{"compound": "4H-SiC", "space_group": "#186", "system": "P_Si-O_i, 4H polytype, charge 0, spin 1/2, on the hexagonal site of Si, about Cs symmetry, nucleus: C with 1 P at 1.83 Å and 3 Si at 1.84 to 1.90 Å, 1.83 Å from the atom with the most spin", "method": "PBEsol on HSE06 geometries", "remark": "this charge is never the stable one", "carbon-13 contact hyperfine coupling [MHz]": 51.4, "dipolar ¹³C hyperfine coupling constant T (A∥ = a_iso + 2T) [MHz]": 5.07, "site spin magnetisation (Voronoi-cell integration) [electrons]": 0.064}